First-principles data

* Ir(111)-(2×2) with 0.25 ML of O in fcc sites, surface Ir atom (bonded to O and 9 Ir, and to Zr of the adsorbate; 1.3 Å below the adsorbate-free surface's top heavy atom) beside intact adsorbed Zr(NMe2)4, coverage = 0.98/nm2: r2SCAN on r2SCAN+rVV10 geometries net Bader charge of the iridium atom in the ground state -0.04 e, Ir Bader charge (core-hole state, incl. hole charge) -0.18 e